* tetragonal IrO2(100)/trigonal CaI2(0001) interface: r²SCAN+rVV10 shortest nearest-neighbour distance across the interface 3.14 Å, interfacial dipole 0.331 eV
* I4/mmm La2BiO2(101) on P42/mnm SnO2(100): r²SCAN+rVV10 shortest nearest-neighbour distance across the interface 2.08 Å, interfacial dipole -3.90 eV
* cubic Al(100)/tetragonal K2PtCl4(111) interface: r²SCAN+rVV10 shortest nearest-neighbour distance across the interface 2.29 Å, interfacial dipole 0.348 eV
* orthorhombic Cu3Al(100)/hexagonal BeO(10-10) interface: r²SCAN+rVV10 shortest nearest-neighbour distance across the interface 1.91 Å, interfacial dipole 1.12 eV